DFT results

Crystal  Symmetry  Theory  Total (electronic + ionic) dielectric constant
CsF6I  R-3  PBEsol  7.8